r²SCAN predicts that GdZn3P3 [P6_3/mmc, No. 194] has a density of 5.43 g/cm^3, an E_hull (compound itself excluded from the hull) of -27 meV per atom and a cohesive energy of the solid of 3.39 eV per atom. r²SCAN predicts that Li2Fe11Pd3N4 [C2/m, No. 12] has a density of 7.41 g/cm^3, an E_hull (compound itself excluded from the hull) of 20 meV per atom, a cohesive energy of the solid of 4.50 eV per atom and a DOS at E_F of 0.32 per eV per atom. r²SCAN predicts that NdMnSiH [P4/nmm, No. 129] has a density of 5.84 g/cm^3, an E_hull (compound itself excluded from the hull) of -25 meV per atom and a DOS at E_F of 0.03 per eV per atom. r²SCAN gives epsilon-iron oxyhydroxide [Pmn2_1, No. 31] a density of 4.48 g/cm^3, an E_hull (compound itself excluded from the hull) of 11 meV per atom and a cohesive energy of the solid of 4.61 eV per atom. Experimentally, FeO(OH) (α (goethite), Pnma) has a density of 4.269 g/cm³ (298 K, X-ray density).